First-principles data

Compound	Symmetry	Case	Method	Result
Cu3Ir2	R-3m	(10-11) slab, 6.9 Å slab	MACE-MPA-0 (machine-learned potential)	surface formation energy 1.96 J/m^2
Pt2Ag6Mn	Immm	-	DFT-r2SCAN	magnetic moment 0.51 Bohr magnetons per atom
Cu6NiCo	R3m	(11-20) slab, 6.2 Å slab	DFT-r2SCAN	DOS within ~0.2 eV of EF 0.422 states/eV per atom; maximum spin magnetic moment on a single atom 2.138 Bohr magnetons
CuPd8	-	(110) film, roughly 12 Å in thickness, a {100} face of the cubic parent, outermost palladium substituted with gold	DFT-PBEsol	work function φ 5.30 eV